Simulation summary

PdCu4Ni2 in P-1 by GGA-PBEsol -> density of states within about 0.4 eV of the Fermi energy 0.937 states/eV per atom
La4CuO7 in C2/m, Ba substituting for La (8-fold site), 1 in 12 by r2SCAN+SOC -> density of states within about 0.4 eV of the Fermi energy 0.056 states/eV per atom
NbRhNi in Amm2, No. 38, titanium replacing niobium (Ti_Nb) (next to 2 Nb, 4 Ni and 6 Rh), 25% Ti doping by r²SCAN -> density of states within about 0.4 eV of the Fermi energy 0.654 states/eV per atom
Ni2In-type MnCoGe, iridium replacing cobalt (Ir_Co), 1/12 substitution by r²SCAN -> density of states within about 0.4 eV of the Fermi energy 0.461 states/eV per atom, near-EF spin polarization -7.87 %, total magnetic moment per cell 51.82 μB, highest spin moment of any atom 3.693 μB
Zr7C3N4 in C2/m, neutral N interstitial, 42-atom cell by GGA-PBEsol -> density of states within about 0.4 eV of the Fermi energy 0.260 states/eV per atom
PtNb₂S₄Se₂ in C2/m, No. 12, neutral missing niobium atom (v_Nb), 27-site supercell by r2SCAN+rVV10 -> density of states within about 0.4 eV of the Fermi energy 0.228 states/eV per atom
tetra-auricupride (AuCu), silver replacing gold (Ag_Au), 12.5% Ag doping by LDA -> density of states within about 0.4 eV of the Fermi energy 0.281 states/eV per atom
ZrNbCGe in P3̄m1, No. 164, neutral germanium on the niobium site (Ge_Nb), 32-site supercell by HSE03 -> density of states within about 0.4 eV of the Fermi energy 0.337 states/eV per atom
Ti₃PtO in I4/mcm, No. 140 by LDA -> density of states within about 0.4 eV of the Fermi energy 0.976 states/eV per atom
InAlS2 in I4/mcm, neutral S vacancy, 32-atom cell by GGA-PBEsol -> density of states within about 0.4 eV of the Fermi energy 0.103 states/eV per atom
FeCoPd₂ in I4/mmm, No. 139, neutral missing palladium atom (v_Pd), 32-site supercell by GGA-PBEsol -> density of states within about 0.4 eV of the Fermi energy 0.929 states/eV per atom, near-EF spin polarization -64.90 %, total magnetic moment per cell 43.57 μB, highest spin moment of any atom 3.049 μB
TaMo₁₅Ga₈C₈ in P3m1, No. 156 by r²SCAN -> density of states within about 0.4 eV of the Fermi energy 0.548 states/eV per atom
La₃Y₃ScSe₈ in R3̄m, No. 166, neutral scandium on the selenium site (Sc_Se) (5-fold site), 30-site supercell by BEEF-vdW -> density of states within about 0.4 eV of the Fermi energy 0.637 states/eV per atom
Hf₂ZrTiSi₈ in C222, No. 21 by LDA -> density of states within about 0.4 eV of the Fermi energy 0.344 states/eV per atom
Sr2CaPd3Sb4 in P-4m2, neutral Pd-on-Sb antisite (site 2 of 3), 30-atom cell by r2SCAN+SOC -> density of states within about 0.4 eV of the Fermi energy 0.426 states/eV per atom
V₂AlN in P6₃/mmc, No. 194, neutral aluminum on the vanadium site (Al_V), 32-site supercell by GGA-PBEsol -> density of states within about 0.4 eV of the Fermi energy 0.664 states/eV per atom
TiCrC in P-62m by r²SCAN (remark: doubtful: the average over energy may be far from the value at the Fermi level itself, and can even change the other way) -> density of states within about 0.4 eV of the Fermi energy 0.344 states/eV per atom
TaPtSSe₃ in P3m1, No. 156, antimony replacing selenium (Sb_Se) (site 3 of 3), 1/12 substitution by rev-vdW-DF2 -> density of states within about 0.4 eV of the Fermi energy 0.474 states/eV per atom
Nb₂Mo₈CuPtAl₄ in Cm, No. 8 by GGA-PBEsol -> density of states within about 0.4 eV of the Fermi energy 0.592 states/eV per atom, max. Γ phonon freq. (computed cell) 373.4 cm⁻¹, formation energy referenced to the Pm phases of NbMo₄CuAl₂ and NbMo₄PtAl₂ -9.761 meV/atom
TiNb₃B₄ in Pmm2, No. 25, carbon replacing boron (C_B) (site 4 of 4), 1/16 substitution by GGA-PBEsol -> density of states within about 0.4 eV of the Fermi energy 0.255 states/eV per atom
HfZrCS in P3̄m1, No. 164, selenium replacing sulfur (Se_S), 1/8 substitution by HSE06 -> density of states within about 0.4 eV of the Fermi energy 0.174 states/eV per atom
SnWS₃Se in C2/m, No. 12 by r2SCAN+D3(BJ) -> density of states within about 0.4 eV of the Fermi energy 0.326 states/eV per atom
ordered Ta₀.₅Nb₀.₅C in P6̄m2, No. 187 by r²SCAN (remark: doubtful: the k-mesh, or the interpolation on it, may be too coarse) -> density of states within about 0.4 eV of the Fermi energy 0.367 states/eV per atom
In6O in R-3m by HSE06 (remark: doubtful) -> density of states within about 0.4 eV of the Fermi energy 0.168 states/eV per atom